Simulation summary

scalar-relativistic r2SCAN gives an isolated neutral As–Pt atom pair (lab energies for Pt on stationary As, classical scattering off the repulsive wall of the lowest electronic state found) (remark: not checked against measurements) a nuclear stopping cross-section S_n(E) at E = 360 eV of 678 eV Å², a nuclear stopping cross-section S_n(E) at E = 1081 eV of 1350 eV Å², a nuclear stopping cross-section S_n(E) at E = 3604 eV of 2560 eV Å² and a nuclear stopping cross-section S_n(E) at E = 10812 eV of 4270 eV Å².
transition-state theory on HSE06-D3(BJ)//r2SCAN+rVV10 predicts that the reaction Ru(tmm)(CO)3 → Ru(tmm)(CO)2* + CO (Ru(tmm)(CO)3 = tricarbonyl(trimethylenemethane)ruthenium) at a full inhibitor layer of (dimethylamino)trimethylsilane (bound by SiMe3(NMe2) + H* → SiC3H9* + C2H7N; 2.0 per nm²), less one molecule per cell, on β-Si3N4(0001) with 6.0 OH and 6.0 NH per nm² (1.50 nm² cell, gas at 10 Pa) (remark: not checked against measurements; the slab has a lower form; with estimated vibrations) has an Arrhenius activation energy for desorption of the gaseous product at 250 °C of 0.12 eV and a log10 of the rate coefficient for desorption of the gaseous product in s⁻¹ at 250 °C of 12.3.
PBEsol predicts that the (213) twin boundary in C11b WSi2 (remark: not checked against measurements) has a work of separation of 4.62 J m-2.
scalar-relativistic r2SCAN predicts that an isolated neutral V–Hf atom pair (different orbitals for different spins, lowest state found) has a ⟨S²⟩ at 0.7 Å of 0.75, a ⟨S²⟩ at 0.8 Å of 0.75, a ⟨S²⟩ at 0.9 Å of 0.75, a ⟨S²⟩ at 1 Å of 0.75, a ⟨S²⟩ at 1.1 Å of 0.76 and a ⟨S²⟩ at 1.2 Å of 0.75.
one-shot HSE06 on r2SCAN+rVV10 orbitals and geometries predicts that a freestanding (110)-oriented tetragonal Hf0.5Zr0.5O2 (P42/nmc) thin film with a thickness of 6 cation layers (indexed on a 3.6 × 3.6 × 5.2 Å cell, Hf and Zr in alternate planes, 2×1 cell, bare, held to its symmetry) (remark: not checked against measurements) has a bulk energy of the parent phase with respect to monoclinic P21/c bulk of 125.9 meV per cation.
transition-state theory on r2SCAN+rVV10 predicts that the reaction O-H* + HfCl4 → O-HfCl3* + HCl on amorphous SiO2 with 4.1 OH/nm² (1.45 nm² supercell, gas pressure 10 Pa) (remark: this method missed its lab check on sticking probabilities; one patch of a glass that a learned potential made; the slab has a lower form) has a base-10 logarithm of the per-site net rate in s⁻¹ at 150 °C, assuming no competing reactions of 4.2, a base-10 logarithm of the per-site net rate in s⁻¹ at 250 °C, assuming no competing reactions of 4.1, a base-10 logarithm of the per-site net rate in s⁻¹ at 350 °C, assuming no competing reactions of 4.0 and a base-10 logarithm of the per-site net rate in s⁻¹ at 450 °C, assuming no competing reactions of 3.9.
PBEsol gives Ba-substituted perovskite SrTiO3 (1 Ba on Sr sites per 4 formula units) (Pm phase under (111) epitaxial strain of +2%) (remark: not checked against measurements; for one orientation of the dopants) a min. optical phonon freq. at Γ (20 atoms/cell, no NAC) of 30 cm-1 and a highest optic-mode wavenumber at the Brillouin-zone centre (cell of 20 atoms, LO–TO splitting omitted) of 793 cm-1.
LAK on r2SCAN geometries predicts that an O atom (bonded to 2 In and 1 Ga; 3.04 Å from the defect) at an O vacancy (charge 0; the missing O was bonded to 2 In and 1 Ga; nearest metals In at 1.7 Å, In at 1.7 Å, Ga at 2.6 Å, Ga at 3.1 Å and Ga at 3.3 Å) in amorphous indium-gallium oxide (2:1 In:Ga) (remark: such values missed their lab check; a learned potential made the glass; it may ionize in a larger cell) has a ¹⁷O C_Q of 4.10 MHz.
PBEsol predicts that the clean TiN(100) surface with an adsorbed Ta_2 cluster (most stable configuration found, no reaction with the surface) (remark: the same calculation in r2SCAN+rVV10 missed its lab check) has an E_b/n relative to isolated adatoms (positive = attractive) of 1.40 eV, a binding energy of one atom to the rest of the adsorbed cluster, relative to an isolated adatom (positive if bound) of 2.80 eV, an energy per metal atom referenced to the bulk phase of the metal of 2.80 eV and an average energy per atom needed to remove all atoms of the cluster from the surface to vacuum as free atoms of 6.13 eV.
r²SCAN predicts that an O atom (bonded to 1 In and 2 Ga; 3.27 Å from the defect) at interstitial H (charge -1; as a hydroxyl; nearest metals Ga at 2.4 Å, Zn at 2.5 Å, In at 3.1 Å, Ga at 3.4 Å and Zn at 3.6 Å) in low-density amorphous InGaZnO4 (5.53 g/cm³) (remark: such values missed their lab check; a learned potential made the glass; metals trap two of the electrons, and in HSE06 such forms are almost never as stable as charge +1; includes a lasting rearrangement of the glass) has a ¹⁷O C_Q of 5.51 MHz and an electric-field-gradient (EFG) asymmetry η of 0.20.
LAK on r2SCAN geometries gives an In atom (bonded to 5 O; to 6 O without the defect; 2.53 Å from the defect) at an O vacancy (charge +2; the missing O was bonded to 1 In, 1 Ga and 1 Zn; nearest metals Zn at 2.4 Å, In at 2.5 Å, Ga at 2.8 Å, Zn at 3.1 Å and Zn at 3.3 Å) in a-In–Ga–Zn–O with cation ratio In:Ga:Zn = 1:3:2 (remark: such values missed their lab check, which had only other elements; a learned potential made the glass; the sign means little, as η is near 1) a ¹¹⁵In NMR quadrupolar coupling parameter C_Q of 133 MHz.
scalar-relativistic r2SCAN predicts that an isolated neutral Zn–Xe atom pair (lowest electronic state found, interaction energy divided by the bare nuclear Coulomb repulsion) (remark: not checked against measurements) has a screening function at an interatomic distance of 0.3 Å of 0.125, a screening function at an interatomic distance of 0.35 Å of 0.0982, a screening function at an interatomic distance of 0.4 Å of 0.0790, a screening function at an interatomic distance of 0.45 Å of 0.0627, a screening function at an interatomic distance of 0.5 Å of 0.0499 and a screening function at an interatomic distance of 0.6 Å of 0.0332.